gaseous GaOI, name: iodooxogallium; binary-encounter-Bethe (BEB) theory on G0W0 levels//ωB97X-D3(BJ) (remark: not checked against measurements); electron energy at which the ionization cross section peaks 70 eV
gaseous AlH2Et, name: ethyldihydridoaluminium; binary-encounter-Bethe (BEB) theory on G0W0 levels//ωB97X-D3(BJ) (remark: not checked against measurements); electron energy at which the ionization cross section peaks 64 eV
gaseous GeH2F, name: fluorogermyl radical; binary-encounter-Bethe (BEB) theory on G0W0 levels//ωB97X-D3(BJ) (remark: not checked against measurements); electron energy at which the ionization cross section peaks 78 eV
gaseous AsOCl3, name: trichlorooxoarsenic; binary-encounter-Bethe (BEB) theory on G0W0 levels//ωB97X-D3(BJ) (remark: not checked against measurements); electron energy at which the ionization cross section peaks 74 eV
gaseous Zn(nBu), name: butylzinc; binary-encounter-Bethe (BEB) theory on G0W0 levels//ωB97X-D3(BJ) (remark: not checked against measurements); electron energy at which the ionization cross section peaks 74 eV
gaseous InMe(iBu), name: isobutyl(methyl)indium; binary-encounter-Bethe (BEB) theory on G0W0 levels//ωB97X-D3(BJ) (remark: not checked against measurements); electron energy at which the ionization cross section peaks 70 eV
gaseous BiPh, name: phenylbismuth; binary-encounter-Bethe (BEB) theory on G0W0 levels//ωB97X-D3(BJ) (remark: not checked against measurements); electron energy at which the ionization cross section peaks 63 eV
gaseous PbOF2, name: difluorooxolead; binary-encounter-Bethe (BEB) theory on G0W0 levels//ωB97X-D3(BJ) (remark: not checked against measurements; too low, as an outer core shell is left out); electron energy at which the ionization cross section peaks 96 eV
gaseous SnCl3(StBu), name: (tert-butanethiolato)trichlorotin; binary-encounter-Bethe (BEB) theory on G0W0 levels//ωB97X-D3(BJ) (remark: not checked against measurements); electron energy at which the ionization cross section peaks 68 eV
gaseous Si(vinyl)Cl2, name: dichloro(vinyl)silicon; binary-encounter-Bethe (BEB) theory on G0W0 levels//ωB97X-D3(BJ) (remark: not checked against measurements); electron energy at which the ionization cross section peaks 67 eV
gaseous GaMe2Et, name: ethyldimethylgallium; binary-encounter-Bethe (BEB) theory on G0W0 levels//ωB97X-D3(BJ) (remark: not checked against measurements); electron energy at which the ionization cross section peaks 72 eV
gaseous AlHFCl, name: chlorofluorohydridoaluminium; binary-encounter-Bethe (BEB) theory on G0W0 levels//ωB97X-D3(BJ) (remark: not checked against measurements); electron energy at which the ionization cross section peaks 76 eV
gaseous GeMe3(O2CH), name: (formato)trimethylgermane; binary-encounter-Bethe (BEB) theory on G0W0 levels//ωB97X-D3(BJ) (remark: not checked against measurements); electron energy at which the ionization cross section peaks 77 eV
gaseous AlMe(NHMe), name: methyl(methylamido)aluminium; binary-encounter-Bethe (BEB) theory on G0W0 levels//ωB97X-D3(BJ) (remark: not checked against measurements); electron energy at which the ionization cross section peaks 66 eV
gaseous PH2(OiPr), name: isopropoxyphosphine; binary-encounter-Bethe (BEB) theory on G0W0 levels//ωB97X-D3(BJ) (remark: not checked against measurements); electron energy at which the ionization cross section peaks 74 eV
gaseous InH(NMe2), name: (dimethylamido)hydridoindium; binary-encounter-Bethe (BEB) theory on G0W0 levels//ωB97X-D3(BJ) (remark: not checked against measurements); electron energy at which the ionization cross section peaks 72 eV
gaseous Ga(PH3), name: (phosphine)gallium; binary-encounter-Bethe (BEB) theory on G0W0 levels//ωB97X-D3(BJ) (remark: not checked against measurements); electron energy at which the ionization cross section peaks 54 eV
gaseous InMe2(StBu), name: (tert-butanethiolato)dimethylindium; binary-encounter-Bethe (BEB) theory on G0W0 levels//ωB97X-D3(BJ) (remark: not checked against measurements); electron energy at which the ionization cross section peaks 70 eV
gaseous SiEt(NMe2)2, name: bis(dimethylamido)(ethyl)silicon; binary-encounter-Bethe (BEB) theory on G0W0 levels//ωB97X-D3(BJ) (remark: not checked against measurements); electron energy at which the ionization cross section peaks 70 eV
gaseous GeBr2I, name: dibromoiodogermyl radical; binary-encounter-Bethe (BEB) theory on G0W0 levels//ωB97X-D3(BJ) (remark: not checked against measurements); electron energy at which the ionization cross section peaks 56 eV
gaseous Zn(OH)(hfac), name: (hexafluoroacetylacetonato)(hydroxo)zinc; binary-encounter-Bethe (BEB) theory on G0W0 levels//ωB97X-D3(BJ) (remark: not checked against measurements); electron energy at which the ionization cross section peaks 112 eV
gaseous SnBr3, name: tin tribromide; binary-encounter-Bethe (BEB) theory on G0W0 levels//ωB97X-D3(BJ) (remark: not checked against measurements); electron energy at which the ionization cross section peaks 58 eV
gaseous BMe2(SiMe3), name: dimethyl(trimethylsilyl)borane; binary-encounter-Bethe (BEB) theory on G0W0 levels//ωB97X-D3(BJ) (remark: not checked against measurements); electron energy at which the ionization cross section peaks 68 eV
gaseous In(NH2)(NHtBu)2, name: amidobis(tert-butylamido)indium; binary-encounter-Bethe (BEB) theory on Hartree-Fock orbitals with an ωB97M-V threshold (remark: not checked against measurements); electron energy at which the ionization cross section peaks 78 eV
gaseous CF3CF2CHF2, name: 1,1,1,2,2,3,3-heptafluoropropane; binary-encounter-Bethe (BEB) theory on G0W0 levels//ωB97X-D3(BJ) (remark: not checked against measurements); electron energy at which the ionization cross section peaks 118 eV
gaseous InMe2(OH), name: hydroxodimethylindium; binary-encounter-Bethe (BEB) theory on G0W0 levels//ωB97X-D3(BJ) (remark: not checked against measurements); electron energy at which the ionization cross section peaks 78 eV
gaseous GeMe(NH2), name: amido(methyl)germanium; binary-encounter-Bethe (BEB) theory on G0W0 levels//ωB97X-D3(BJ) (remark: not checked against measurements); electron energy at which the ionization cross section peaks 64 eV
gaseous HONO, name: nitrous acid; binary-encounter-Bethe (BEB) theory on G0W0 levels//ωB97X-D3(BJ) (remark: not checked against measurements); electron energy at which the ionization cross section peaks 100 eV
gaseous TeH(vinyl), name: hydrido(vinyl)tellurium; binary-encounter-Bethe (BEB) theory on G0W0 levels//ωB97X-D3(BJ) (remark: not checked against measurements); electron energy at which the ionization cross section peaks 60 eV
gaseous Se(SMe)2, name: bis(methanethiolato)selenium; binary-encounter-Bethe (BEB) theory on G0W0 levels//ωB97X-D3(BJ) (remark: not checked against measurements); electron energy at which the ionization cross section peaks 62 eV
gaseous SnH(vinyl), name: hydrido(vinyl)tin; binary-encounter-Bethe (BEB) theory on G0W0 levels//ωB97X-D3(BJ) (remark: not checked against measurements); electron energy at which the ionization cross section peaks 58 eV
gaseous Si(OEt)2, name: diethoxosilicon; binary-encounter-Bethe (BEB) theory on G0W0 levels//ωB97X-D3(BJ) (remark: not checked against measurements); electron energy at which the ionization cross section peaks 76 eV